Simulation summary

- binding of the CH2N5⁻ anion to [Ga(CH3N5)(OH)(H2O)4]²⁺ yielding [Ga(CH3N5)2(OH)2(H2O)2]⁺ + H2O in water, ligand, in any protonation state: 5-aminotetrazolate: ωB97M-V/C-PCM//B3LYP-D4 with no outer waters (remark: the same calculation in ωB97M-V/SMD missed its lab check) log₁₀ K_bind (25 °C) 14.2
- binding of the C2H3O2⁻ anion to [Fe(C2H3O2)(H2O)5]²⁺ yielding [Fe(C2H3O2)2(H2O)4]⁺ + H2O in water, ligand, in any protonation state: acetate: ωB97M-V/SMD//B3LYP-D4 with 12 explicit outer waters (remark: this method missed its lab check; the method's mean absolute error on like measurements is 1.8 log units) log₁₀ K_bind (25 °C) 4.0, standard free energy of reaction (ΔG°_r, 25 °C) -23.0 kJ mol⁻¹
- [ZrCl5(H2O)]⁻ + Cl⁻ = [ZrCl6]²⁻ + H2O (aqueous): LC-ωPBE-D3(BJ)/SMD//B3LYP-D4 with no outer waters (remark: the same calculation in ωB97M-V/SMD missed its lab check; the method's mean absolute error on like measurements is 8.8 log units) log₁₀ K_bind (25 °C) 5.0
- formation of [La(HO2)3(H2O)3] and 2 H2O from [La(HO2)2(H2O)5]⁺ and HO2⁻ in aqueous solution, ligand, in any protonation state: peroxide: ωB97M-V/SMD//B3LYP-D4 with 12 explicit outer waters (remark: this method missed its lab check; the method's mean absolute error on like measurements is 1.8 log units) log₁₀ K_bind (25 °C) 1.7, standard free energy of reaction (ΔG°_r, 25 °C) -9.4 kJ mol⁻¹
- aqueous-phase conversion of [Au(H2O)4]³⁺ to [Au(HSO4)(OH)(H2O)2]⁺ by uptake of SO4²⁻ and loss of H2O, ligand, in any protonation state: sulfate: LC-ωPBE-D3(BJ)/SMD//B3LYP-D4 with no outer waters (remark: the same calculation in ωB97M-V/SMD missed its lab check; the method's mean absolute error on like measurements is 8.8 log units) log₁₀ K_bind (25 °C) 28.5
- the aqueous equilibrium [Pb(H2O)6]²⁺ + C2H3N3 ⇌ [Pb(C2H3N3)(H2O)5]²⁺ + H2O, ligand, in any protonation state: 1,2,4-triazole: LC-ωPBE-D3(BJ)/SMD//B3LYP-D4 with no outer waters (remark: the same calculation in ωB97M-V/SMD missed its lab check; the method's mean absolute error on like measurements is 8.8 log units) log₁₀ K_bind (25 °C) -0.4
- the aqueous equilibrium [Cu(H2O)6]²⁺ + H2NSO3⁻ ⇌ [Cu(H2NSO3)(H2O)5]⁺ + H2O, ligand, in any protonation state: sulfamate: ωB97M-V/C-PCM//B3LYP-D4 with no outer waters (remark: the same calculation in ωB97M-V/SMD missed its lab check) log₁₀ K_bind (25 °C) 6.5
- binding of the CH2N5⁻ anion to [Zn(H2O)6]²⁺ yielding [Zn(CH2N5)(H2O)5]⁺ + H2O in water, ligand, in any protonation state: 5-aminotetrazolate: ωB97M-V/SMD//B3LYP-D4 with 12 explicit outer waters (remark: this method missed its lab check; the method's mean absolute error on like measurements is 1.8 log units) log₁₀ K_bind (25 °C) 2.3, standard free energy of reaction (ΔG°_r, 25 °C) -12.9 kJ mol⁻¹
- complex-formation step [Ni(H3SiO4)(H2O)5]⁺ + H3SiO4⁻ → [Ni(H3SiO4)2(H2O)4] + H2O in aqueous medium, ligand, in any protonation state: silicate: r2SCAN-D4/SMD//B3LYP-D4 with 12 explicit outer waters (remark: the same calculation in ωB97M-V/SMD missed its lab check; the method's mean absolute error on like measurements is 1.9 log units) log₁₀ K_bind (25 °C) 0.4
- the aqueous equilibrium [Al(H2O)6]³⁺ + H2P2O7²⁻ ⇌ [Al(H2P2O7)(H2O)5]⁺ + H2O, ligand, in any protonation state: pyrophosphate: PBE0-D3(BJ)/SMD//B3LYP-D4 with no outer waters (remark: the same calculation in ωB97M-V/SMD missed its lab check; the method's mean absolute error on like measurements is 8.8 log units) log₁₀ K_bind (25 °C) 19.1
- aqueous equilibrium [Ga(H2O)6]³⁺ + C2H4O7P2⁴⁻ ⇌ [Ga(C2H5O7P2)(OH)(H2O)2]⁻ + 3 H2O, ligand, in any protonation state: 1-hydroxyethane-1,1-diphosphonate: PBE0-D3(BJ)/SMD//B3LYP-D4 with 12 explicit outer waters (remark: the same calculation in ωB97M-V/SMD missed its lab check; the method's mean absolute error on like measurements is 2.2 log units) log₁₀ K_bind (25 °C) 19.1
- ligand exchange [Sn(H2O)5]²⁺ + C6H4O2²⁻ ⇄ [Sn(C6H4O2)(H2O)2]⁰ + 3 H2O in aqueous medium, ligand, in any protonation state: catecholate: LC-ωPBE-D3(BJ)/SMD//B3LYP-D4 with no outer waters (remark: the same calculation in ωB97M-V/SMD missed its lab check; the method's mean absolute error on like measurements is 8.8 log units) log₁₀ K_bind (25 °C) 41.9